DFT results

r2SCAN meta-GGA gives AlTa6C6O2 in P-4m2 a relative mass increase Δm/m_0 for the first Cu uptake step of 49.6 %.